First-principles data

Calculations on a random solid solution of Lu2Ru1.5Ti0.5O7 in Fd-3m, cubic with r2SCAN yield an enthalpy of mixing of 6.8 meV per atom, a symmetric Margules parameter W of 0.199 eV per shared site, a net spin magnetization of 0.00 μB/atom and a relative volume of mixing ΔV_mix/V_Vegard of 0.0 %.
With r2SCAN, we obtain for a random solid solution of AlxCo1−xP (x = 0.733) in F-43m, cubic an enthalpy of mixing of 115.7 meV per atom, a symmetric Margules parameter W of 1.184 eV per shared site, a net spin magnetization of 0.13 μB/atom and a relative volume of mixing ΔV_mix/V_Vegard of 1.8 %.
With r2SCAN+U, we obtain for a random solid solution of NixMg1−xMoO4 (x = 0.375) in P2/c, monoclinic an enthalpy of mixing of 0.9 meV per atom and a net spin magnetization of 0.00 μB/atom.
With r2SCAN+U, we obtain for a random solid solution of NixMg1−xMoO4 (x = 0.625) in P2/c, monoclinic an enthalpy of mixing of 0.9 meV per atom and a net spin magnetization of 0.00 μB/atom.
With r2SCAN, we obtain for a random solid solution of AlxCo1−xP (x = 0.933) in F-43m, cubic an enthalpy of mixing of 36.6 meV per atom, a symmetric Margules parameter W of 1.176 eV per shared site, a net spin magnetization of 0.07 μB/atom and a relative volume of mixing ΔV_mix/V_Vegard of 0.9 %.
With r2SCAN+rVV10, we obtain for a random solid solution of BxGa1−xN (x = 0.946) in P63/mmc, hexagonal (remark: The cell didn't keep the structure that is given, since its layers have bonded to each other (one Ga-N contact between them has closed from 3.33 to 2.06 Å), so its values are those of a distorted form) an enthalpy of mixing of 58.5 meV per atom, a symmetric Margules parameter W of 2.307 eV per shared site, a density ρ of 2.53 g cm⁻³ and a relative volume of mixing ΔV_mix/V_Vegard of 2.1 %.
With r2SCAN+U, we obtain for a random solid solution of Zn(VxRh1−x)2O4 (x = 0.75) in I41/a, tetragonal an enthalpy of mixing of -0.8 meV per atom, a symmetric Margules parameter W of -0.014 eV per shared site and a net spin magnetization of 0.00 μB/atom.